Within PBEsol, Mg2KGaS4 (I-42m) is found to have a lowest optical-branch frequency at the BZ center (negative for an imaginary mode) of 96.45 cm⁻¹, a one-third of the trace of the high-frequency dielectric tensor of 4.672, an isotropically averaged refractive index n(λ → ∞) of 2.162 and an optical anisotropy Δn (ne − no) of -0.050.

CuNiLa₂C (P4/mmm) was studied in HSE06, where its incompressibility equals 86 GPa.

TiNb₂Mg (P4/mmm) was studied in LAK (remark: doubtful), where its near-Fermi-level density of states (DOS, window half-width ≈ 0.2 eV) equals 0.956 states/eV per atom and its avg. Fermi velocity vF equals 2.832 10⁵ m/s.

Within PBEsol, Ga3AlSb4 (Cm) is found to have a V/N of 29.0 Å³ per atom.

Within r²SCAN, ordered Ba₁.₅Sr₀.₅ZnAsSb (Pm) is found to have a V/N of 34.3 Å³ per atom.

AuCuY₂ (Fm3̄m) was studied in MS0, where its V/N equals 21.9 Å³ per atom.

Within MS1, Na₃F₂Cl (P3̄m1) is found to have a V/N of 15.4 Å³ per atom.

Al₉Y₂Sr (R3̄m) was studied in PBEsol (remark: without LO-TO splitting), where its highest-frequency Γ mode without LO–TO splitting equals 376 cm⁻¹.

Within SCAN+rVV10, MgSc₂Se₄ (R3m) is found to have a V/N of 26.0 Å³ per atom.

Within r²SCAN, HgZn7S4Se4 (P3m1) is found to have an orientationally averaged effective hole mass (harmonic average) of 0.402 m_e.

Ni4Ag (C2/m) was studied in r²SCAN, where its magnetic moment equals 0.57 μ_B/atom.

Ag₃Sb₁₁ (Cm) was studied in r2SCAN+rVV10, where its V/N equals 32.8 Å³ per atom.

BiInRb₂I₆ (R3̄) (-1.2% biaxial strain parallel to (112̄0)) was studied in PET-MAD-S 1.6 (machine-learned potential), where its V/N equals 46.8 Å³ per atom.

Within vdW-DF3-opt1, HfS (I4₁md) is found to have a lowest optical-branch frequency at the BZ center (negative for an imaginary mode) of 124.1 cm⁻¹.

β-MoGe2 (I4/mmm) (+1.6% uniaxial strain along [001]) was studied in LDA, where its lowest optical-branch frequency at the BZ center (negative for an imaginary mode) equals 190.8 cm⁻¹.

Ba4SeTe3 (Pmmm) (-1.6% biaxial strain in the (001) plane) was studied in SevenNet-l3i5 (machine-learned potential), where its V/N equals 41.6 Å³ per atom.

Mn₃Nb₂Sc (P4/mmm) (pressure: 2 GPa) was studied in HSE06 (remark: doubtful: the run may have ended in a false, metastable or unconverged electronic or spin state), where its V/N equals 15.6 Å³ per atom.

BiRbFr₂F₆ (Fm3̄m) was studied in HSE06, where its theoretical band-gap energy equals 5.93 eV.

SnCdCu₂S₂Te₂ (Fmm2) was studied in r2SCAN+SOC, where its ΔEf equals -0.36 eV/atom.

B2NP (I-42d) (-2% uniaxial strain along [100]) was studied in r²SCAN, where its lattice parameter c equals 8.157 Å, its ρ_calc equals 3.256 g/cm³, its average nearest-neighbor distance ⟨dNN⟩ equals 1.706 Å, its shortest B–neighbor distance in the first coordination shell equals 1.632 Å, its longest B bond length in the first coordination shell equals 1.643 Å and its mean ε_trans equals 0.395 %.

Within r2SCAN+SOC, Al₃Ru₂ (I4/mmm) is found to have a V/N of 13.5 Å³ per atom.

Within PBEsol, Pd₈VTi (P4/m) is found to have a ΔEf of -0.36 eV/atom.

ZrNbAs2 (P-6m2) was studied in r2SCAN+rVV10, where its ΔEf equals -0.94 eV/atom.

Within LDA, InAsS (P21/m) (+2.4% uniaxial strain along [100], other dimensions held) is found to have a lowest optical-branch frequency at the BZ center (negative for an imaginary mode) of 25.56 cm⁻¹.

CaB₂SiO₆ (R3̄) (+1% biaxial strain parallel to (112̄0)) was studied in r²SCAN, where its lattice parameter c equals 15.47 Å, its ρ_calc equals 3.226 g/cm³, its average nearest-neighbor distance ⟨dNN⟩ equals 1.519 Å, its shortest Si–neighbor distance in the first coordination shell equals 1.783 Å, its longest Si bond length in the first coordination shell equals 1.805 Å and its out-of-plane strain normal to (112̄0) equals -0.498 %.

Within HSE06+BSE, ordered Na₀.₅Li₁.₅SrO₂ (Cm) is found to have an index of refraction n at a wavelength of 589 nm accounting for electron-hole attraction of 1.925.

Within HISS, SnInAg (Ima2) is found to have a near-Fermi-level density of states (DOS, window half-width ≈ 0.4 eV) of 0.334 states/eV per atom and a mixing energy relative to AgIn₂ and AgSn₂ in the I4/mcm structure of -18.12 meV/atom.

Within HSE06, Ba₂SiSe₅ (Cm) is found to have a theoretical direct band gap of 2.017 eV and an orientationally averaged effective hole mass (harmonic average) of 0.800 m_e.

Ga₄AgCuAs₂Te₄ (C222) was studied in PET-OMat-S (machine-learned potential), where its ΔEf equals -0.28 eV/atom.

Within HSEsol+SOC, HfTiB4 (P6/mmm) (2 + 2 superlattice) is found to have a V/N of 9.0 Å³ per atom.

MgZnS2 (Pmc21) was studied in r2SCAN+D3(BJ)-ATM, where its theoretical direct band gap equals 3.358 eV.

VFeSb (F-43m) was studied in GW (G0W0@PBEsol), where its theoretical direct band gap equals 0.962 eV.